We ran r2SCAN+rVV10 on cubic yttrium copper antimonide Y3Cu3Sb4 (I-43d) and found that its modulus of rigidity (G) is 58 GPa and its E is 141 GPa.
When orthorhombic Y5Si3N9 (Cmce) is calculated with DFT (r2SCAN), the net magnetic moment μ is 0.0 μB/atom.
We ran DFT (r2SCAN) on tetragonal copper indium gallium telluride Cu2InGaTe4 (I-4) and found that its lowest energy change on exchanging the positions of two dissimilar atoms is 0.01 eV.
We ran r2SCAN+rVV10, against HSE06's band edges on Ga on Bi's site in Bi2OSe2 (P4/nmm) and found that its E_A − E_V is 0.85 eV and its deepest defect level measured from the nearest band edge is 0.25 eV.
When tetragonal ThSbSe (P4/nmm) is calculated with r2SCAN+rVV10, the ΔE_f is -1.5 eV/atom.
When the orthorhombic strontium gallium nitride Sr2GaN(101) surface (Pnma) is calculated with DFT (r2SCAN), the WF is 2.8 eV.
When cubic Mg-Zn compound Mg2Zn (Fm-3m) is calculated with DFT (r2SCAN), the surface energy of the most stable (001) termination is 0.591 J/m^2.
When rhombohedral Cu-Al compound Cu4Al3 (R-3) is calculated with DFT (r2SCAN), the root-mean-square Fermi speed ⟨v_F²⟩^(1/2) is 10.89 10⁵ m/s.
When hexagonal Ti2SiB (P63/mmc) is calculated with DFT (r2SCAN), the ΔE_f is -0.5 eV/atom.
When rhombohedral lithium niobium fluoride LiNbF6 (R-3) is calculated with hybrid DFT (HSE06), the theoretical energy band gap is 7.6 eV.
We ran r2SCANh on Zn8Ga15AlGe8N32 (I-4) and found that its volume is 11 Å3/atom.
We ran r2SCAN+rVV10 on CaZn2F6 (P-31m) and found that its bulk modulus K is 87 GPa.
When rhombohedral CaTi(SO4)3 (R3c) is calculated with TASK, the theoretical E_g^dir − E_g (TASK) is 0.00 eV.
We ran hybrid DFT (HSE06) on ZnSiO3 ilmenite and found that its net magnetic moment μ is 0.0 μB/atom.
We ran r2SCAN+rVV10 on triclinic Hg7Cd8RuTe8S8 (P1) and found that its volume is 29 Å3/atom.
When the (210) surface of Sr2AlGe3 (Pnma) is calculated with DFT (r2SCAN), the surface energy γ is 0.7 J/m^2.
We ran DFT (r2SCAN) on Heusler Ni2TiGa (Fm-3m) and found that its net magnetic moment μ is 0.0 μB/atom.
We ran r2SCAN+rVV10 on tetragonal Zr-In compound Zr8In (I4/mmm) and found that its calculated density is 6.85 g/cm^3, its E_compound − E_competing phases is 39 meV atom⁻¹, its E_coh per atom is 5.71 eV/atom and its DOS at E_F is 0.95 per eV per atom.
We ran DFT (r2SCAN) on the Mn5Si3-type Zr5Si3(10-12) surface and found that its surface energy γ is 1.9 J/m^2.
When monoclinic calcium vanadium oxide Ca2V3O8 (C2/m) is calculated with r2SCAN+rVV10, the conduction-band effective mass is 2.19 m_0.
We ran r2SCAN+rVV10 on the (0001) surface of BiPd2Te2 (P63/mmc) and found that its WF is 5.0 eV.
We ran DFT (r2SCAN) on the (10-10) surface of V5Ge3B (P63/mcm) and found that its surface energy γ is 2.0 J/m^2.
We ran DFT (r2SCAN) on the tetragonal Mg-Au-In compound Mg7Au2In(114) surface (I4/mmm) and found that its WF is 3.9 eV.
When orthorhombic strontium aluminum nitride Sr3Al2N4 (Pnna) is calculated with r2SCAN+rVV10, the modulus of rigidity (G) is 50 GPa and the E is 129 GPa.